DFT results

Mg₂HfSn₂Se₈ (No. 19); r2SCAN+rVV10; bulk modulus K 47 GPa